B4 Pd1 Y1 (space group I4/mmm) | r²SCAN | 11 component of the elastic stiffness tensor in Voigt notation 374 GPa | 12 component of the elastic stiffness tensor in Voigt notation 104 GPa | 13 component of the elastic stiffness tensor in Voigt notation 81.1 GPa | 33 component of the elastic stiffness tensor in Voigt notation 440 GPa | 44 component of the elastic stiffness tensor in Voigt notation 89.1 GPa | 66 component of the elastic stiffness tensor in Voigt notation 114 GPa